First-principles data

Formula & Symmetry & Theory & Result \\
\hline
orthorhombic Nb$_{3}$O$_{7}$F & No. 65 & r2SCAN & volume 14.2 Å³ per atom \\
PdCuBe2 & P4/mmm & anisotropic Eliashberg theory in PBEsol & superconducting temperature by anisotropic Eliashberg theory 0.2 K \\